hafnium zirconium titanium oxide (HfZrTiO₆) in P3m1 was studied in GGA-PBE, where its hole mass (harmonic mean over directions) equals 0.716 m_e. Within GGA-PBEsol, 3C-SiC in F4̄3m (-2.4% uniaxial strain along [001]) is found to have a static dielectric constant of 10.4. Experimentally, unstrained SiC (3C, F-43m) has a static permittivity of 9.7 (298 K).